Calculated properties

Crystal  Symmetry  System  Theory  Remark  Result
RhSi  Pnma  N trapped at a vacancy of Si, N next to 2 Si and 3 Rh, including the vacancy's formation, N taken from NH3 with release of H2, removed Si referred to the pure element  r2SCAN+rVV10 on rescaled r2SCAN geometries  not checked against measurements  solution energy (without zero-point energy) 5.00 eV; solution energy (with zero-point energy from r2SCAN) 4.55 eV
SiCO glass without hydrogen (carbon content 9 at.%, represented by Si42C10O64)  -  one H2O molecule, at one cell's lowest site, centred 2.67 Å from the nearest atom of the undisturbed glass, closest contact H to O 1.94 Å  PBE0-D3(BJ) on r2SCAN+rVV10 geometries  not checked against measurements; the glass is a bond-switching model; for the intact gas, which may also react with the glass  solution energy (from the free gas, negative if bound) -0.57 eV
tungsten carbide (WC)  P-6m2  Mg incorporated on the W sublattice, rich limits set by the pure elements or spontaneous vacancies, ignoring other compounds  optB86b-vdW on r2SCAN geometries  not checked against measurements; may not be converged with the cell's size  solution energy (W-rich, Mg from bulk Mg) 4.00 eV; solution energy (C-rich, Mg from bulk Mg) 3.51 eV
titanium carbide (TiC)  Fm-3m  Ru incorporated on the C sublattice, rich limits set by the pure elements or spontaneous vacancies, ignoring other compounds  PBEsol on r2SCAN geometries  not checked against measurements  solution energy (Ti-rich, Ru from bulk Ru) 5.28 eV; solution energy (C-rich, Ru from bulk Ru) 5.95 eV
single interstitial La atom in a-Al2O3  -  charge +1, Fermi level at mid-gap, mean over cells' lowest sites  DFT-r2SCAN  not checked against measurements; a learned potential made the glass; charge or spin leaves the guest in some cells  solution energy (against bulk La) -1.07 eV; solution energy (against a free La atom) -5.00 eV
tantalum carbide (TaC)  Fm-3m  Si incorporated on the C sublattice, rich limits set by the pure elements or spontaneous vacancies, ignoring other compounds  optB86b-vdW on r2SCAN geometries  not checked against measurements  solution energy (Ta-rich, Si from bulk Si) 3.32 eV; solution energy (C-rich, Si from bulk Si) 3.91 eV
single interstitial Ru atom in a-Cu50Zr50  -  relaxed from the largest voids, mean over sites  DFT-r2SCAN  not checked against measurements; a learned potential made the glass  solution energy (against bulk Ru) -0.57 eV
low-density a-SiO2  -  one H2 molecule, at one cell's lowest site, centred 3.11 Å from the nearest atom of the undisturbed glass, closest contact H to O 2.77 Å  PBE0-D3(BJ) on r2SCAN+rVV10 geometries  not checked against measurements; the glass is a bond-switching model  solution energy (from the free gas, negative if bound) -0.15 eV